Simulation summary

## BaV2O6 (Pbam), on the lattice of BaNb2O6
DFT-PBEsol results
remark: without LO-TO splitting
highest-frequency Γ mode without LO–TO splitting: 884 cm-1